| Formula | Symmetry | System | Functional | Remark | Eb of interstitial I to the vacancy (no ZPE, Eb > 0 for attraction) [eV] | Eb(I–vacancy) for interstitial I (positive = bound, incl. r²SCAN ZPE) [eV] |
|---|---|---|---|---|---|---|
| TaN | No. 189 | one I atom captured by the Ta monovacancy, most stable Ta vacancy site, I with 3 N and 1 Ta neighbors | r2SCAN+rVV10 on rescaled r2SCAN geometries | not checked against measurements; the small cell strains the interstitial, raising its energy; includes the vacancy's move to another kind of site | 7.95 | 7.97 |
| IrO2 | P42/mnm | I trapped at a vacancy of O, I next to 4 Ir and 6 O | r2SCAN+rVV10 on rescaled r2SCAN geometries | not checked against measurements; the small cell strains the interstitial, raising its energy | 4.74 | 4.73 |